Simulation summary

formula  space group  system  method  remark  formation enthalpy [eV]
GeLa2Ni2Si  P4mm  neutral nickel-on-germanium antisite defect (NiGe), pure-element reservoirs, 24-atom supercell  MS2  doubtful: it includes the strain energy of another functional's geometry  2.19
CN4Sc5  I4/m  neutral scandium monovacancy (VSc) (next to 2 C and 4 N), pure-element reservoirs, 30-atom supercell  DFT-HSE06  doubtful: it includes the strain energy of another functional's geometry  9.80
Al3GaInN5  Imm2  neutral aluminum monovacancy (VAl) (site 2 of 3), pure-element reservoirs, 50-atom supercell  DFT-HSE06  -  9.54
Se4Sn3  R-3m  neutral oxygen interstitial defect (O_i), 28-site supercell, μ_Se at the Se-rich limit  DFT-HSE06  doubtful: it includes the strain energy of another functional's geometry  -0.27
AlCu2InO4  Pmma  neutral oxygen monovacancy (VO) (next to 2 Al, 1 Cu and 1 In), pure-element reservoirs, 32-atom supercell  DFT-HSE06  doubtful: it includes the strain energy of another functional's geometry  3.93
Mg4Au2Zn  R-3m  neutral Mg vacancy (13-fold site), 28-atom cell, from the pure elements  DFT-HSE06  doubtful: it includes the strain energy of another functional's geometry  1.19
Ga2SiTa5  Fmmm  neutral silicon monovacancy (VSi), pure-element reservoirs, 32-atom supercell  PET-OMAD-S (machine-learned potential)  -  4.68
B4PAs2Sb  R3m  neutral As vacancy (site 1 of 2), 32-atom cell, from the pure elements  r2SCAN+D4  doubtful: the cell, or its vacuum, may be too small for this result  4.42
InNSc2Y  P4/mmm  neutral hydrogen interstitial defect (H_i), pure-element reservoirs, 30-atom supercell  DFT-PBEsol  -  -0.04
Au3In  Pm-3m  neutral indium monovacancy (VIn), 32-site supercell, μ_Au at the Au-rich limit  DFT (LDA)  doubtful: it includes the strain energy of another functional's geometry  1.45
CNbSnTi  P-3m1  neutral carbon monovacancy (VC) (next to 6 Nb), pure-element reservoirs, 32-atom supercell  DFT-PBEsol  -  2.16
Mo2Si4TiZr  Pmm2  neutral oxygen interstitial defect (O_i), pure-element reservoirs, 32-atom supercell  DFT-r2SCAN  -  -3.83
Cu2KSe4Ta  Pm  neutral argon interstitial defect (Ar_i), pure-element reservoirs, 32-atom supercell  r2SCAN+rVV10  -  1.09
C8Si7Ti  Cm  neutral carbon monovacancy (VC) (site 4 of 8), pure-element reservoirs, 32-atom supercell  DFT (LDA)  doubtful: it includes the strain energy of another functional's geometry  3.65
Li2SrAsH  Cmcm  neutral Sr vacancy, 40-atom cell, from the pure elements  SevenNet-l3i5 (machine-learned potential)  -  2.26
AlGa3Se4  P63mc  neutral selenium monovacancy (VSe) (site 3 of 4), pure-element reservoirs, 48-atom supercell  r2SCAN+D3(BJ)  -  3.27
Ga5Mg2  I4/mmm  neutral gallium monovacancy (VGa) (9-fold site), 28-site supercell, μ_Ga at the Ga-rich limit  PET-OMAD-S (machine-learned potential)  -  0.97
rhombohedral AuSn3Te4  R3m  neutral antisite tellurium on the gold sublattice, 32-site supercell, all Δμ = 0 relative to the elemental phases  DFT-r2SCAN  -  0.56
elemental ruthenium  R-3m  neutral hydrogen interstitial defect (H_i), pure-element reservoirs, 36-atom supercell  rev-vdW-DF2  doubtful: it includes the strain energy of another functional's geometry  0.47
strontium monofluorophosphate  P21/c  neutral oxygen monovacancy (VO) (site 2 of 3), pure-element reservoirs, 24-atom supercell  DFT-PBEsol  -  4.41
Cl6LiOs  C2/m  neutral hydrogen interstitial defect (H_i), pure-element reservoirs, 32-atom supercell  r2SCAN+rVV10  -  -0.17
σ-dinickel diphosphate  -  neutral nickel monovacancy (VNi), pure-element reservoirs, 44-atom supercell  DFT-HSE06  not the ground state; doubtful: it includes the strain energy of another functional's geometry  7.30
PRuSrZn  P4/nmm  neutral zinc monovacancy (VZn), pure-element reservoirs, 32-atom supercell  r2SCAN+rVV10  doubtful  0.39
AlC2HfNb2  P63/mmc  neutral hafnium monovacancy (VHf), pure-element reservoirs, 48-atom supercell  DFT-HSE06  doubtful: it includes the strain energy of another functional's geometry  6.58